DFT results

Ag2TeSeS2 (Cc, monoclinic) by HSE06 => calculated band gap 1.87 eV
In2CaCs3Br9 (P-3m1, trigonal) by r2SCAN+rVV10 => interband ε2 (3 eV) 0.06, interband ε2 (5 eV) 1.6
Cr2MnTl2Te6 (C2/m, monoclinic) by r2SCAN+rVV10 => plasma frequency 1.93 eV, rms Fermi velocity 3.45 ×10⁵ m/s, resistivity times mean free path 49.2 ×10⁻¹⁶ Ω m², lowest plasma frequency 1.54 eV, highest plasma frequency 2.20 eV, resistivity times mean free path along best axis 40.7 ×10⁻¹⁶ Ω m²
ScYCa2S4 (P2/m, monoclinic) by r2SCAN => electrons per atom (filled shells, Y 4d) 2.2, electrons per atom (filled shells, Sc 3d) 1.9, band centre from the Fermi level (filled shells, Sc 3d) -3.30 eV, electrons per atom (filled shells, S 3p) 5.0, band centre from the Fermi level (filled shells, S 3p) -5.07 eV
C4H16N10O6Se (P-1) by r2SCAN+rVV10 => field gradient Vzz (Se) 0.79 ×10²¹ V/m², field gradient's asymmetry (Se) 0.07
PdNb2Se4S2 (C2/m, monoclinic) by r2SCAN+rVV10 => elastic constant (C11) 43.1 GPa, elastic constant (C12) 11.6 GPa, elastic constant (C13) 22.4 GPa, elastic constant (C22) 161 GPa, elastic constant (C23) 26.8 GPa, elastic constant (C33) 149 GPa
CoRb2Se2 (Ibam, orthorhombic) by r2SCAN+rVV10 => quadrupole coupling size (Co) 16.0 MHz, highest NQR line (Co) 3.15 MHz, field gradient Vzz (Se) -9.08 ×10²¹ V/m², field gradient's asymmetry (Se) 0.05
IrSr (Cmcm, orthorhombic) by r2SCAN => absorption of a small sphere in water (400 to 700 nm) 13 μm²/μm³, absorption of a small sphere in water (700 to 1350 nm) 9.1 μm²/μm³
La4Sb2O (P2_1/m, monoclinic) by r2SCAN+rVV10 => net moment 0.00 μB per atom
Ga5Ti2Zr (I4/mmm, tetragonal) by r2SCAN => resistivity times mean free path along worst axis 23.7 ×10⁻¹⁶ Ω m²
Na4Al3TaP6O24 (P1, triclinic) by r2SCAN => electrons per atom (filled shells, Al 3p) 0.8, band centre from the valence band top (filled shells, Al 3p) -5.72 eV, electrons per atom (filled shells, Ta 5d) 2.4, band centre from the valence band top (filled shells, Ta 5d) -5.06 eV, electrons per atom (filled shells, P 3p) 1.1, band centre from the valence band top (filled shells, P 3p) -5.42 eV
AgTiB (P-3m1, trigonal) by r2SCAN => nearest neighbours (B–B) 1.74 Å, nearest neighbours (Ti–B) 2.32 Å, nearest neighbours (Ti–Ag) 2.88 Å